{"compound": "ordered Ba₀.₅Ca₀.₅F₂(112̄0)", "space_group": "R3̄m, no. 166", "system": "8.4 Å thin film", "method": "PW91", "remark": "doubtful", "calculated E_g^dir [eV]": 6.187}
{"compound": "Sc3Ga2N5", "space_group": "I4/mmm", "system": "(110) surface, 8.8 Å film", "method": "DFT (PBEsol)", "average distance from each atom to its closest neighbor [angstrom]": 2.124, "z_max − z_min of the slab's atomic positions [angstrom]": 6.597, "minimum nearest-neighbour distance [angstrom]": 2.063}
{"compound": "C54 titanium disilicide(001)", "space_group": "Fddd, no. 70", "system": "8.5 Å thin film", "method": "DFT-LDA", "work function Φ [eV]": 3.9, "measured": "TiSi2 (Fddd): work function 4 eV (approximate mid-value of reported values)"}
{"compound": "gold dioxide(001)", "space_group": "I4₁/amd, no. 141", "system": "7.1 Å thin film", "method": "DFT (r2SCAN)", "density of states within about 0.2 eV of the Fermi energy [states/eV per atom]": 0.901}